optB88-vdW//r²SCAN+rVV10 run on bare W(110), reaction [C2H3O2]* + Mo(C6H6)2 → [C2H3O2]Mo(C6H6)* + C6H6 at a full inhibitor layer of acetic acid (bound by AcOH → C2H3O2* + ½ H2; 7.4 per nm²), less one molecule per cell,, 1.48 nm² cell (remark: not checked against measurements; a lower path may exist; a structure isn't fully relaxed; from a constrained structure, not a true saddle; the top may be a constrained point on the way into the layer; the true top may be higher) finished: ΔE‡ relative to the separated reactants = 2.67 eV
r²SCAN+rVV10 run on hydrogenated amorphous silicon carbonitride (SiCN:H) with 39% H (modelled as Si36N22C28H54), reaction Si-N + HF → Si-F + H-N of one molecule with one Si-N bond, at one 1.73 Å bond picked as typical, with the attacked Si bonded to 1 H and 3 N, and the leaving N to 3 Si at angles of 100° and 131° to the bond (remark: barely checked against measurements; the glass is a bond-switching model; probably about 0.2 eV too low, to judge by coupled cluster on molecules; the attacked bond doesn't fully break; a higher saddle may lie on the way) finished: transition state energy E_TS (referenced to the free gas and pristine glass) = 0.83 eV, barrier to reaction from the molecule's energetically most favourable state beside the bond = 1.43 eV
HSE06-D3(BJ)//r²SCAN+rVV10 run on a-HfO2 with a surface OH coverage of 6.7 per nm², reaction Ru(tmm)(CO)3 → Ru(tmm)(CO)2* + CO (Ru(tmm)(CO)3 = tricarbonyl(trimethylenemethane)ruthenium) at a full inhibitor layer of (dimethylamino)trimethylsilane (bound by SiMe3(NMe2) + H* → SiC3H9* + C2H7N; 2.5 per nm²), in-plane cell area 1.19 nm² (remark: not checked against measurements; a higher saddle may lie on the way; an unconfirmed saddle; one patch of a glass that a learned potential made) finished: ΔE‡ relative to the separated reactants = 2.33 eV, barrier height measured from the adsorbed state = 3.10 eV, shift of the transition-state energy by the inhibitor, inhibited less uninhibited surface, each at its best site = 1.61 eV
optB88-vdW//r²SCAN+rVV10 run on a-Al2O3 with a surface OH coverage of 7.2 per nm², reaction O-H* + MoO2Cl2 → O-MoO2Cl* + HCl at a full inhibitor layer of benzenethiol (bound by PhSH + OH* → C6H5S* + H2O; 2.7 per nm²), less one molecule per cell,, in-plane cell area 1.11 nm² (remark: not checked against measurements; one patch of a glass that a learned potential made; the slab has a lower form) finished: ΔE‡ relative to the separated reactants = 0.01 eV, barrier height measured from the adsorbed state = 1.45 eV, energy change of reaction from isolated reactants to adsorbed products = -0.32 eV, ΔE_r for non-interacting reactants going to non-interacting products = -0.10 eV
optB88-vdW//r²SCAN+rVV10 run on TiN (100), bare, reaction Mo(PhEt)2 → Mo(PhEt)* + PhEt* (Mo(PhEt)2 = bis(ethylbenzene)molybdenum) at a full inhibitor layer of acetic acid (bound by AcOH → C2H3O2* + ½ H2; 5.6 per nm²), less one molecule per cell,, in-plane cell area 1.78 nm² (remark: not checked against measurements; a spectator ligand has slipped on or left its metal; from a constrained structure, not a true saddle) finished: ΔE‡ relative to the separated reactants = 1.55 eV, barrier height measured from the adsorbed state = 2.84 eV, shift of the transition-state energy by the inhibitor, inhibited less uninhibited surface, each at its best site = 1.71 eV
ωB97M-V//r²SCAN+rVV10 run on amorphous SiO2 with 4.1 OH per nm², reaction [C7H17NO2Si]H* + MoO2Cl2 → [C7H17NO2Si]MoO2Cl* + HCl at a full inhibitor layer of (3-aminopropyl)triethoxysilane (bound by APTES + H* → SiC7H18NO2* + C2H6O; 1.4 per nm²), less one molecule per cell,, 1.45 nm² cell (remark: not checked against measurements; one patch of a glass that a learned potential made; the slab has a lower form) finished: ΔE‡ relative to the separated reactants = 0.16 eV, barrier height measured from the adsorbed state = 1.45 eV, energy change of reaction from isolated reactants to adsorbed products = -0.09 eV, ΔE_r for non-interacting reactants going to non-interacting products = 0.20 eV
optB88-vdW//r²SCAN+rVV10 run on clean (0001) surface of ruthenium, reaction HfCp(NMe2)3 → C11H22HfN3* + H* (by C-H scission; HfCp(NMe2)3 = (cyclopentadienyl)tris(dimethylamido)hafnium) at a full inhibitor layer of (dimethylamino)trimethylsilane (bound by SiMe3(NMe2) → SiC5H14N* + ½ H2; 1.9 per nm²), in-plane cell area 1.57 nm² (remark: not checked against measurements; an unconfirmed saddle; the inhibitors move aside, over an unknown barrier) finished: ΔE‡ relative to the separated reactants = 0.32 eV, barrier height measured from the adsorbed state = 0.87 eV, shift of the transition-state energy by the inhibitor, inhibited less uninhibited surface, each at its best site = 2.49 eV
rev-vdW-DF2 on r²SCAN+rVV10 geometries run on porous carbon-doped oxide (SiCOH) with a methyl-to-silicon ratio of 2:3 (Si27C18O45H54 supercell), reaction Si-O + HF → Si-F + H-O of one molecule with one Si-O bond, attack at the Si of one SiO3C1 unit, 1.62 Å bond picked for low saddle-point energy, leaving O shared by 2 Si with a bridging angle of 136° (remark: barely checked against measurements; the glass is a bond-switching model; probably about 0.2 eV too low, to judge by coupled cluster on molecules; the highest of 2 saddles) finished: transition state energy E_TS (referenced to the free gas and pristine glass) = 0.63 eV, barrier to reaction from the molecule's energetically most favourable state beside the bond = 1.03 eV
PBE0-D3(BJ) on r²SCAN+rVV10 geometries run on amorphous SiO_x (x = 1.75) in a supercell of composition Si40O70, reaction Si-Si + H2O → Si-OH + H-Si of one molecule with one Si-Si bond, at one 2.32 Å bond picked for a low transition state and as typical, with the attacked Si bonded to 3 O and 1 Si, and the leaving Si to 3 O and 1 Si at angles of 103°, 111° and 119° to the bond (remark: barely checked against measurements; the glass is a bond-switching model; other bonds change too; probably about 0.2 eV too low, to judge by coupled cluster on molecules) finished: transition state energy E_TS (referenced to the free gas and pristine glass) = 1.74 eV, barrier to reaction from the molecule's energetically most favourable state beside the bond = 2.16 eV
rev-vdW-DF2//r²SCAN+rVV10 run on clean (110) surface of molybdenum, reaction GaMe3 → GaMe2* + Me* (GaMe3 = trimethylgallium) at a full inhibitor layer of aniline (bound by aniline → C6H6N* + ½ H2; 2.6 per nm²), less one molecule per cell,, in-plane cell area 1.54 nm² (remark: not checked against measurements; from a constrained structure, not a true saddle) finished: ΔE‡ relative to the separated reactants = -1.69 eV
optB88-vdW//r²SCAN+rVV10 run on hydroxylated monoclinic ZrO2(-111) with 4.5 bridging OH nm⁻², reaction [C4H9O]* + Ru(tmm)(CO)3 → [C4H9O]Ru(tmm)(CO)2* + CO (Ru(tmm)(CO)3 = tricarbonyl(trimethylenemethane)ruthenium) at a full inhibitor layer of butanal (bound by butanal + H* → C4H9O*; 3.0 per nm²), in-plane cell area 1.33 nm² (remark: not checked against measurements; an unconfirmed saddle) finished: ΔE‡ relative to the separated reactants = 1.31 eV, barrier height measured from the adsorbed state = 2.07 eV
PBE0-D3(BJ) on r²SCAN+rVV10 geometries run on a-SiN:H with 20 at.% H (Si44N62H26 model), reaction Si-N + H2 → Si-H + H-N of one molecule with one Si-N bond, local geometry of one site picked for a low-energy final state: 1.78 Å bond from the attacked Si (4 N ligands) to the leaving N (bound to 3 Si, angles to the bond 124° and 124°) (remark: barely checked against measurements; the glass is a bond-switching model; other bonds change too; probably about 0.2 eV too low, to judge by coupled cluster on molecules) finished: transition state energy E_TS (referenced to the free gas and pristine glass) = 1.14 eV, barrier to reaction from the molecule's energetically most favourable state beside the bond = 1.16 eV
HSE06-D3(BJ)//r²SCAN+rVV10 run on a-Si3N4 with 4.3 NH2/nm² and 4.3 NH/nm², reaction RuCpEt(CO)2 → Ru(C5H5)Et(CO)* + CO (RuCpEt(CO)2 = dicarbonyl(cyclopentadienyl)(ethyl)ruthenium) at a full inhibitor layer of acetylacetone (enol) (bound by Hacac + NH2* → C5H7O2* + NH3; 3.4 per nm²), in-plane cell area 1.16 nm² (remark: not checked against measurements; a structure isn't fully relaxed; from a constrained structure, not a true saddle; its edge-sharing tetrahedra may be unusually reactive; one patch of a glass that a learned potential made; the slab has a lower form) finished: ΔE‡ relative to the separated reactants = 7.08 eV, barrier height measured from the adsorbed state = 7.74 eV, shift of the transition-state energy by the inhibitor, inhibited less uninhibited surface, each at its best site = 5.75 eV
PBE0-D3(BJ) on r²SCAN+rVV10 geometries run on HfAl2O5 in the amorphous state, reaction Al-O + H2O → Al-OH + H-O of one molecule with one Al-O bond, one site chosen for a low-lying TS, bond length 1.71 Å, attacked Al neighbors: 4 O, leaving O neighbors: 2 Al + 1 Hf, angles to the bond: 123°, 128° (remark: barely checked against measurements; a learned potential made the glass; other bonds change too; probably about 0.2 eV too low, to judge by coupled cluster on molecules; the search is unsure in glasses with a metal; the attacked bond doesn't fully break) finished: transition state energy E_TS (referenced to the free gas and pristine glass) = 0.13 eV, barrier to reaction from the molecule's energetically most favourable state beside the bond = 0.52 eV
RPBE//r²SCAN+rVV10 run on clean Si(001)-(2×1), reaction AsH3(g) → AsH2* + H* (dissociative adsorption; AsH2 goes to the Ga atom and H to the Si atom) at the two atoms of one dimer (bare Si and bare Ga), in-plane supercell area 2.36 nm² (remark: r2SCAN+rVV10 missed its lab check on barriers; a lower path may exist) finished: ΔE_TS with reactants at infinite separation as reference = 0.44 eV, ΔE‡_rev = 1.67 eV
r²SCAN on r²SCAN+rVV10 geometries run on BPSG with an atomic ratio B:P:Si = 3:2:14 (modeled as Si28B6P4O75), reaction P-O + H2O → P-OH + H-O of one molecule with one P-O bond, one representative bond, r = 1.57 Å, attacked atom P (neighbors O ×4), leaving atom O (neighbors P ×1, Si ×1, bond angle 127°) (remark: barely checked against measurements; the glass is a bond-switching model; other bonds change too; probably about 0.2 eV too low, to judge by coupled cluster on molecules; the highest of 3 saddles; the H passes by way of another atom; a higher saddle may lie on the way) finished: transition state energy E_TS (referenced to the free gas and pristine glass) = 1.44 eV